First-principles data

tetragonal ZrCd (001) (space group P4/nmm, tetragonal) by BEEF-vdW, on RPBE's structures → O adsorption energy (BEEF-vdW) -0.07 eV
Hf4PdAg (space group P4/mmm), (001) surface by BEEF-vdW, on RPBE's structures → O adsorption energy (BEEF-vdW) -2.84 eV, OOH adsorption energy (BEEF-vdW) 3.86 eV, difference in adsorption energies (O minus OOH) at the BEEF-vdW level -6.70 eV
cubic ScRhSb (110) (space group F4̄3m, cubic), slab: large by BEEF-vdW, on RPBE's structures → O adsorption energy (BEEF-vdW) -1.46 eV
rhombohedral Sc₅Zr₃N₈ (011̄2) (space group R3̄m, rhombohedral) by BEEF-vdW, on RPBE's structures → O adsorption energy (BEEF-vdW) -0.32 eV
B2 MnNi (110) by BEEF-vdW, on RPBE's structures → O adsorption energy (BEEF-vdW) -0.63 eV
orthorhombic Fe₅Co₆Ge (001) (space group Immm, orthorhombic) by BEEF-vdW, on RPBE's structures → O adsorption energy (BEEF-vdW) -0.66 eV
tetragonal Pd₆ZnBi (112) (space group P4/mmm, tetragonal) by BEEF-vdW, on RPBE's structures → O adsorption energy (BEEF-vdW) 1.42 eV, CO adsorption energy (BEEF-vdW) -1.55 eV, difference in adsorption energies (O minus CO) at the BEEF-vdW level 2.97 eV
CdI2-type rhodium ditelluride (0001) by BEEF-vdW, on RPBE's structures → O adsorption energy (BEEF-vdW) 1.78 eV, OOH adsorption energy (BEEF-vdW) 3.89 eV, difference in adsorption energies (O minus OOH) at the BEEF-vdW level -2.11 eV
hexagonal Ta₃GaC₂ (101̄0) (space group P6₃/mmc, hexagonal) by BEEF-vdW, on RPBE's structures → O adsorption energy (BEEF-vdW) -1.59 eV
Mg3Zr5 (space group Pmm2), (001) surface by BEEF-vdW, on RPBE's structures → O adsorption energy (BEEF-vdW) -2.77 eV
monoclinic Mn₂Fe₃Al₄ (1001̄) (space group C2/m, monoclinic), slab: large by BEEF-vdW, on RPBE's structures (remark: relaxed again into space group I4/mmm) → O adsorption energy (BEEF-vdW) -1.18 eV, OOH adsorption energy (BEEF-vdW) 2.86 eV, difference in adsorption energies (O minus OOH) at the BEEF-vdW level -4.04 eV
tetragonal TaVN (001) (space group P4/nmm, tetragonal), slab: large by BEEF-vdW, on RPBE's structures → O adsorption energy (BEEF-vdW) -0.19 eV
orthorhombic ScTi₄N₆ (130) (space group Cmcm, orthorhombic) by BEEF-vdW, on RPBE's structures → O adsorption energy (BEEF-vdW) -0.15 eV
orthorhombic Mn₂RhGe₃ (001) (space group Cmmm, orthorhombic) by BEEF-vdW, on RPBE's structures → O adsorption energy (BEEF-vdW) -0.12 eV
TaPd2 (space group Immm), (001) surface by BEEF-vdW, on RPBE's structures → O adsorption energy (BEEF-vdW) -1.10 eV
cubic Fe₃Co₄Ge (110) (space group Im3̄m, cubic), slab: large by BEEF-vdW, on RPBE's structures → O adsorption energy (BEEF-vdW) -0.68 eV